Calculated properties

DFT-r2SCAN predicts that LiSnBr3 (P21/m) has a frequency of the lowest Γ-point optical mode (negative values denote imaginary frequencies) of 26.27 1/cm, an average ε∞ of 3.852 and an isotropically averaged refractive index n(λ → ∞) of 1.963.

MS2 predicts that In2 La1 Pd1 (Fm-3m) has a calculated energy band gap of 0.00 eV.